When Li2CdSiSe4 (space group I-4) is calculated with PBEsol, the C13 is 31.66 GPa, the C33 is 47.79 GPa, the C44 is 20.41 GPa, the νH is 0.329, the longitudinal wave speed cL in a polycrystal is 3.637 km s⁻¹ and the polycrystalline transverse sound velocity is 1.837 km s⁻¹. When YTaN2 (space group R-3m) is calculated with PBEsol, the C13 is 179.9 GPa, the C33 is 431.2 GPa, the C44 is 191.0 GPa, the intraband plasma frequency ωp (isotropic average) is 6.088 eV, the in-plane Drude plasma frequency is 6.506 eV and the c-axis unscreened plasma energy is 5.153 eV.